First-principles data

According to HSE06 at r2SCAN's lattice, a fluorine dopant on a carbon site in 4H-silicon carbide [P6₃mc] (4H polytype, charge +3, Cs symmetry, atom: the defect's F, with 4 Si as neighbours) has a largest wavenumber from the one-atom partial Hessian (rest of the lattice frozen) of 252 cm^-1. At the r2SCAN level, the carbon–silicon complex (C(O)–Si(Hf)) in baddeleyite-type hafnia (charge +4, at a 3-fold site of O, C1 symmetry, atom: the defect's C, with 2 O and 1 Si as neighbours) shows a largest wavenumber from the one-atom partial Hessian (rest of the lattice frozen) of 1253 cm^-1, a middle principal Einstein frequency of the atom with the rest of the lattice held fixed of 1147 cm^-1 and a lowest vibrational wavenumber from the single-atom partial Hessian (all other atoms frozen) of 613 cm^-1.